DFT results

Tl₃PuSb₂S₆ (P-1) by r2SCAN+rVV10 → electron effective mass m* 0.44 m_0
MnTi₅Se₁₀ (P-1) by r2SCAN → bulk modulus 44 GPa
Y₂Ni₄AuAs₃ (P-4m2) by r2SCAN → electron occupation of the 4d subshell per yttrium atom 2.2, normalized first moment of the occupied Y 4d projected density of states about EF -2.93 eV, electron occupation of the 3d subshell per nickel atom 8.9, normalized first moment of the occupied Ni 3d projected density of states about EF -1.95 eV, electron occupation of the 5d subshell per gold atom 9.6, normalized first moment of the occupied Au 5d projected density of states about EF -5.29 eV
PtS₂ (P2₁/c) by r2SCAN + SOC → spin splitting of the valence band 0.00 meV, valence-band spin-splitting constant 0.00 eV Å, spin splitting ΔCB 0.00 meV, linear spin-splitting coefficient of the conduction band 0.00 eV Å